First-principles data

## ZrW₂N₃ in R32, No. 155
r2SCAN results
density of states N(E) averaged over approximately EF ± 0.4 eV: 0.354 states/eV per atom

## Zr₃TiSe₂Te₆ in P2/m, No. 10, +2% biaxial strain in the (001) plane, other dimensions held
r2SCAN results
density of states N(E) averaged over approximately EF ± 0.4 eV: 0.299 states/eV per atom

## In₅GaN₄As₂ in P1, No. 1
r2SCAN results
density of states N(E) averaged over approximately EF ± 0.4 eV: 0.075 states/eV per atom
highest Γ-point phonon frequency of the simulation cell: 553.1 1/cm
energy relative to the composition-weighted average of In₃N₂As and Ga₃N₂As in their Imm2 forms: 16.22 meV/atom

## YCd in R-3m, No. 166
PBEsol results
density of states N(E) averaged over approximately EF ± 0.4 eV: 0.961 states/eV per atom
Hill-averaged shear modulus GH: 30.08 GPa
Hill-averaged Young's modulus: 78.04 GPa
second-order elastic constant C11: 115.6 GPa
second-order elastic constant C12: 43.63 GPa
second-order elastic constant C13: 33.15 GPa

## Pt₃Si₂ in Cmcm, No. 63
LAK results
density of states N(E) averaged over approximately EF ± 0.4 eV: 0.306 states/eV per atom

## Pd₉AlSn₂ in P-3m1, No. 164
r2SCAN results
density of states N(E) averaged over approximately EF ± 0.4 eV: 0.583 states/eV per atom
highest Γ-point phonon frequency of the simulation cell: 216.8 1/cm
energy relative to the composition-weighted average of Pd₃Sn and Pd₃Al in their Pm-3m forms: 10.80 meV/atom

## Ni2SnPb7 in C2
rev-vdW-DF2 results
density of states N(E) averaged over approximately EF ± 0.4 eV: 0.586 states/eV per atom

## SrInO3 in Pm-3m
LDA results
density of states N(E) averaged over approximately EF ± 0.4 eV: 0.677 states/eV per atom
highest Γ-point phonon frequency of the simulation cell: 731.1 1/cm

## CaAg₅ in F-43m, No. 216
r²SCAN-L results
density of states N(E) averaged over approximately EF ± 0.4 eV: 0.402 states/eV per atom

## Ti₂NbFe₂Pd in I4/mmm, No. 139
HSE06 results
density of states N(E) averaged over approximately EF ± 0.4 eV: 0.437 states/eV per atom

## TiO in P-6m2
r2SCAN results
density of states N(E) averaged over approximately EF ± 0.4 eV: 0.071 states/eV per atom

## Nb₄S₃Se₅ in P3m1, No. 156, +2.4% uniaxial strain along [1-100]
rVV10 results
density of states N(E) averaged over approximately EF ± 0.4 eV: 0.751 states/eV per atom
strain energy Es: 4.895 meV/atom
uniaxial normal stress (compression negative): 2.861 GPa

## ScPdNi₄ in F-43m, No. 216
HSEsol results
density of states N(E) averaged over approximately EF ± 0.4 eV: 0.684 states/eV per atom

## MnInSn in Pmmm, No. 47
LDA results
density of states N(E) averaged over approximately EF ± 0.4 eV: 0.794 states/eV per atom
largest atomic spin magnetic moment: 2.182 μB

## HfTi2V6Mn3 in Immm, -1.2% biaxial strain in the (001) plane
HSE06 results
density of states N(E) averaged over approximately EF ± 0.4 eV: 0.658 states/eV per atom
strain energy Es: 4.862 meV/atom
average in-plane stress (σxx + σyy)/2 (tensile > 0): -4.857 GPa

## ZrPt₆Si₄ in P-6m2, No. 187
r2SCAN results
density of states N(E) averaged over approximately EF ± 0.4 eV: 0.318 states/eV per atom

## Mg₂CuAgSb₂ in P-4m2, No. 115
MN15-L results
density of states N(E) averaged over approximately EF ± 0.4 eV: 0.115 states/eV per atom

## HfScCo in Ima2, No. 46
PBEsol results
density of states N(E) averaged over approximately EF ± 0.4 eV: 1.092 states/eV per atom
highest Γ-point phonon frequency of the simulation cell: 245.8 1/cm

## HfVN₂ in P-6, No. 174
LDA results
density of states N(E) averaged over approximately EF ± 0.4 eV: 0.623 states/eV per atom

## CoPtAl₂ in P2₁, No. 4
rVV10 results
density of states N(E) averaged over approximately EF ± 0.4 eV: 0.575 states/eV per atom
near-EF spin polarization: -29.18 %
largest atomic spin magnetic moment: 0.726 μB

## TaSnSe4 in P2/m
MS1 results
density of states N(E) averaged over approximately EF ± 0.4 eV: 0.338 states/eV per atom

## TaWV₂S₈ in Pmm2, No. 25
TM results
density of states N(E) averaged over approximately EF ± 0.4 eV: 0.432 states/eV per atom
near-EF spin polarization: -7.85 %
largest atomic spin magnetic moment: 1.072 μB

## Y₃Au₂Zn in P4/mmm, No. 123
TASK results
density of states N(E) averaged over approximately EF ± 0.4 eV: 0.506 states/eV per atom

## Y₆SbAs₃Se₂ in C2, No. 5
optB88-vdW results
density of states N(E) averaged over approximately EF ± 0.4 eV: 0.304 states/eV per atom